Calculated properties

[B3LYP-D4/C-PCM] first intermediate in the aqueous cleavage of the Ge-Ge bond of Ge(GeH3)(OH)2-GeH3 (a cluster model of germanium) by OH⁻, 1 further explicit water, etchant at 1 mol/L, associative path; at this point: adduct: Ge(central)–Ge(leaving) bond length = 2.454 angstrom
[B3LYP-D4/C-PCM] the second intermediate in the aqueous cleavage of the Ge-Ge bond of Ge(OH)F2-GeH3 (a cluster model of germanium) by HF2⁻, 3 further explicit waters, etchant at 1 mol/L, associative path; at this point: adduct: Ge(central)–Ge(leaving) bond length = 2.452 angstrom
[B3LYP-D4/C-PCM] the second transition state in the aqueous cleavage of the Ge-Ge bond of GeH(OH)2-GeH3 (a cluster model of germanium) by water (helped by H3PO4), 3 further explicit waters, etchant at 1 mol/L, direct path with no adduct; at this point: 2 H transfers: Ge(central)–Ge(leaving) bond length = 4.302 angstrom, imaginary frequency magnitude = 318 cm⁻¹
[B3LYP-D4/C-PCM] second transition state in the aqueous cleavage of the Ge-Ge bond of Ge(OH)2-Ge on an edge of a ten-atom cage cut from germanium and capped with H, as on a (100) face (a cluster model of germanium) by water, 3 further explicit waters, in pure water, direct path with no adduct; at this point: H transfer: Ge(central)–Ge(leaving) bond length = 4.104 angstrom, imaginary frequency magnitude = 1027 cm⁻¹
[B3LYP-D4/C-PCM] Ge(GeH3)(OH)F–GeH3 in aqueous solution, before any attack on the bond shown by the dash: Ge(central)–Ge(leaving) bond length = 2.445 angstrom
[B3LYP-D4/C-PCM] second intermediate in the aqueous cleavage of the Ge-Ge bond of Ge(GeH3)2(OH)-GeH3 (a cluster model of germanium) by water (helped by NH3), 3 further explicit waters, etchant at 1 mol/L, associative path; at this point: with the bond broken and a new group on the center: Ge(central)–Ge(leaving) bond length = 4.377 angstrom
[B3LYP-D4/C-PCM] second intermediate in the aqueous cleavage of the Ge-Ge bond of GeH(OH)2-GeH3 (a cluster model of germanium) by OH⁻ with N(CH3)4⁺, 3 further explicit waters, etchant at 1 mol/L, its parts already together, associative path; at this point: with the bond broken and a new group on the center: Ge(central)–Ge(leaving) bond length = 4.113 angstrom
[B3LYP-D4/C-PCM] intermediate in the aqueous oxidation of the Ge-Ge bond of Ge(OGeH3)2(GeH3)-GeH3 (a cluster model of germanium under its native oxide) by HO2⁻, 3 further explicit waters, etchant at 1 mol/L, multistep oxidation; at this point: adduct: Ge(central)–Ge(leaving) bond length = 2.455 angstrom
[B3LYP-D4/C-PCM] second intermediate in the aqueous cleavage of the Ge-Ge bond of GeH2-Ge on an edge of a ten-atom cage cut from germanium and capped with H, as on a (100) face (a cluster model of germanium) by F⁻, 3 further explicit waters, etchant at 1 mol/L, direct path with no adduct; at this point: with the bond broken and a new group on the center: Ge(central)–Ge(leaving) bond length = 4.219 angstrom